Crystal  Symmetry  System  Theory  Remark  Result
initially clean Au(100) after adsorption of 0.7 Cl atoms per nm²  -  1.34 nm² supercell  RPBE//r²SCAN+rVV10  r2SCAN+rVV10 missed its lab check on level shifts  WF 5.08 eV; change in work function from the unmodified surface 0.23 eV
ZnInGaO4  R3m  substitutional La on the In site, ordered structure, neutral charge state, defect concentration 1×10²⁰ cm⁻³  PBEsol (partly with r²SCAN force constants) + T-matrix and Boltzmann transport  the same calculation in r2SCAN missed its lab check; the real, disordered material conducts heat much less well  κph(300 K) along c 15.0 W m⁻¹ K⁻¹
V_O–F complex near the Ge(001)/GeO2 interface  -  0.4 angstroms inside the GeO2 (amorphous) from interface 1  HSE06  one site in one model  total spin magnetic moment (q = -1) 0.00 μB; closest-neighbor bond length of the F atom, to Ge, charge state -1 1.749 angstrom; atomic charge of F in the intrinsic atomic orbital basis, charge state -1 -0.52 e
homogeneous gas-phase protolytic reaction between VOCl3 and HCOOH producing VO(HCOO)Cl2 and HCl  -  -  transition-state theory with Eckart tunneling on PBE0-D3(BJ)//ωB97X-D3(BJ)  the same calculation in ωB97M-V missed its lab check on rates  log₁₀[k∞(100 °C)/(cm³ molec⁻¹ s⁻¹)] -18.6; log₁₀[k∞(200 °C)/(cm³ molec⁻¹ s⁻¹)] -17.7; log₁₀[k∞(300 °C)/(cm³ molec⁻¹ s⁻¹)] -17.1; log₁₀[k∞(400 °C)/(cm³ molec⁻¹ s⁻¹)] -16.7